Computed values

diffusion of Mg atoms along the Σ5 (310) symmetric tilt grain boundary ([001] tilt axis) in bcc Mo was studied in RPBE (remark: the same calculation in r2SCAN missed its lab check), where its segregation energy from the Mo lattice interior, most stable bulk site as reference (negative = stable segregation) equals -0.22 eV.